Computed values

1. gaseous carbonyl fluoride (COF2), C atom (bonded to O and 2 F), isolated molecule: HSE06 ΔSCF on r2SCAN+rVV10 geometries C 1s ionization potential (IP, relative to vacuum, aligned to one experimental line) 299.81 eV, shift in C 1s core ionisation energy relative to carbon attached to 4 H in CH4 gas 8.97 eV
2. adsorbed CHOH on Al-terminated Al3Ta(110): rev-vdW-DF2 closest C(ads)–Al(surf) contact 1.97 Å, closest C(ads)–Ta(surf) contact 2.31 Å, closest O(ads)–Al(surf) contact 1.90 Å, length of the C–H bond in the adsorbed state 1.09 Å, length of the C–O bond in the adsorbed state 1.58 Å, length of the O–H bond in the adsorbed state 0.98 Å